First-principles data

Calculations on Ar at a vacancy trap on the Si sublattice of trinickel silicide (space group Pm-3m) with RPBE on rescaled r2SCAN geometries (remark: not checked against measurements; the lowest interstitial has a host atom off its site, which may take a high barrier to reach; in the undisturbed crystal it would dissolve less, bind to vacancies more strongly and perhaps move faster; the small cell strains the interstitial, raising its energy) yield a common logarithm of the vacancy content per matrix atom that puts half of the Ar in Ar–vacancy complexes at 100 °C of -77.0, a common logarithm of the vacancy content per matrix atom that puts half of the Ar in Ar–vacancy complexes at 400 °C of -42.2 and a common logarithm of the vacancy content per matrix atom that puts half of the Ar in Ar–vacancy complexes at 800 °C of -26.1.
Calculations on Ar at a vacancy trap on the Al sublattice of titanium aluminide (space group P4/mmm) with r2SCAN+rVV10 on rescaled r2SCAN geometries (remark: not checked against measurements; run without spin, though r2SCAN would give the crystal moments) yield a common logarithm of the vacancy content per matrix atom that puts half of the Ar in Ar–vacancy complexes at 100 °C of -64.2, a common logarithm of the vacancy content per matrix atom that puts half of the Ar in Ar–vacancy complexes at 400 °C of -36.0 and a common logarithm of the vacancy content per matrix atom that puts half of the Ar in Ar–vacancy complexes at 800 °C of -22.8.
Calculations on Ar at a vacancy trap on the C sublattice of tantalum carbide (space group Fm-3m) with r2SCAN+rVV10 on rescaled r2SCAN geometries (remark: not checked against measurements; the small cell strains the interstitial, raising its energy) yield a common logarithm of the vacancy content per matrix atom that puts half of the Ar in Ar–vacancy complexes at 100 °C of -67.7, a common logarithm of the vacancy content per matrix atom that puts half of the Ar in Ar–vacancy complexes at 400 °C of -37.2 and a common logarithm of the vacancy content per matrix atom that puts half of the Ar in Ar–vacancy complexes at 800 °C of -23.0.
With DFT-r2SCAN, we obtain for Ar trapped at a vacancy of Ti in Ti2N (space group P42/mnm) (remark: not checked against measurements) a common logarithm of the vacancy content per matrix atom that puts half of the Ar in Ar–vacancy complexes at 100 °C of -50.2, a common logarithm of the vacancy content per matrix atom that puts half of the Ar in Ar–vacancy complexes at 400 °C of -28.0 and a common logarithm of the vacancy content per matrix atom that puts half of the Ar in Ar–vacancy complexes at 800 °C of -17.7.